Computed values

When V_O containing one H in amorphous In_5Ga_1Zn_6O_x (mean over 7 sites with 2 In + 2 Zn around the site, Fermi level at the conduction band minimum, against ½O2 and ½H2) is calculated with HSE06 (remark: a learned potential made the glass; not checked against measurements), the charged-state formation energy (q = +1) is 2.67 eV.
When a free-standing 1.18 nm thick (111) film of Al3Sc (Pm-3m) (5 atomic layers, with 3.5 O atoms/nm² adsorbed in an ordered layer on the top face, 300 K, current along [1-21]) is calculated with PBEsol on rescaled r²SCAN geometries (remark: not checked against measurements), the width-normalized ballistic conductance at ΔE_F = -0.2 eV is 5.91 G₀/nm, the width-normalized ballistic conductance at ΔE_F = -0.1 eV is 5.48 G₀/nm, the width-normalized ballistic conductance at ΔE_F = +0.1 eV is 5.37 G₀/nm and the width-normalized ballistic conductance at ΔE_F = +0.2 eV is 5.33 G₀/nm.
We ran CCSD(T)//ωB97X-D3(BJ) on the gas-phase dissociative ionization e⁻ + MoFCl2 → MoFCl⁺ + Cl + 2 e⁻ (remark: not checked against measurements) and found that its thermochemical threshold E_th(0 K) is 12.73 eV.
When γ-Ni₃₁Si₁₂ is calculated with rev-vdW-DF2 (remark: not checked against measurements), the temperature-dependent free energy of formation evaluated at 200 °C in the harmonic approximation is -0.484 eV atom⁻¹, the temperature-dependent free energy of formation evaluated at 300 °C in the harmonic approximation is -0.487 eV atom⁻¹ and the temperature-dependent free energy of formation evaluated at 400 °C in the harmonic approximation is -0.489 eV atom⁻¹.